DFT results

formula & symmetry & method & result \\
\hline
hexagonal Zr$_3$Nb$_3$Ge$_2$Si & P$\bar{6}$2m, hexagonal & SevenNet-0 (machine-learned potential) & lowest Γ-point phonon frequency excluding acoustic modes (imaginary reported as negative) 51.58 cm^-1 \\
trigonal ordered PtSe$_{1.2}$Te$_{0.8}$ & P$\bar{3}$m1, trigonal & HISS & calculated VBM–CBM gap 0.00 eV \\